{"compound": "the gas-phase oxidative addition Rh(Me-amd)(CO) + CH4 → RhH(Me-amd)(CH3)(CO)", "system": "Me-amd: N,N'-dimethylacetamidinate", "method": "ωB97X-D3(BJ)", "singlet TS entropy relative to isolated reactants (T = 298 K, p = 1 bar) [J/(mol K)]": -142.0, "vibrational zero-point component of Δ‡H on the singlet PES referenced to the separated reactants [kJ mol⁻¹]": -1.6}
{"compound": "the gas-phase protolysis Cu(P(CH3)3)Cp + HI → Cu(P(CH3)3)I + CpH", "method": "ωB97X-D3(BJ)", "singlet TS entropy relative to isolated reactants (T = 298 K, p = 1 bar) [J/(mol K)]": -154.5, "vibrational zero-point component of Δ‡H on the singlet PES referenced to the separated reactants [kJ mol⁻¹]": 1.5}